Simulation summary

When a $\mathrm{Fe_{Nb}}$ center in ferroelectric lithium metaniobate is calculated with r²SCAN, the number of unpaired electrons (q = +4) is 3, the number of unpaired electrons (q = +3) is 4, the number of unpaired electrons (q = 0) is 3, the number of unpaired electrons (q = -2) is 5, the number of unpaired electrons (q = -3) is 4 and the on-site magnetic moment of Fe in the +4 charge state, integrated over the PAW sphere is 2.48 μB.

When a $\mathrm{Sr_{Ga}}$ center in zinc-blende gallium monophosphide is calculated with r²SCAN, the number of unpaired electrons (q = +1) is 0.0, the number of unpaired electrons (q = 0) is 1, the number of unpaired electrons (q = -1) is 0.0 and the on-site magnetic moment of Sr in the 0 charge state, integrated over the PAW sphere is 0.05 μB.

We ran r²SCAN on a $\mathrm{Ce_{Mg}}$ center in magnesium aluminium oxide spinel [Fd$\bar{3}$m] (remark: the spin is unsure) and found that its number of unpaired electrons (q = +2) is 0.0, its number of unpaired electrons (q = +1) is 1, its number of unpaired electrons (q = 0) is 2, its on-site magnetic moment of Ce in the +1 charge state, integrated over the PAW sphere is 0.96 μB and its on-site magnetic moment of Ce in the 0 charge state, integrated over the PAW sphere is 1.36 μB.

When Au on In's site in InAl7N8 [Cm] (an ordered alloy) is calculated with r²SCAN (remark: the spin is unsure), the number of unpaired electrons (q = +2) is 2, the number of unpaired electrons (q = +1) is 3, the number of unpaired electrons (q = 0) is 2, the number of unpaired electrons (q = -1) is 1, the number of unpaired electrons (q = -2) is 0.0 and the on-site magnetic moment of Au in the +2 charge state, integrated over the PAW sphere is 0.46 μB.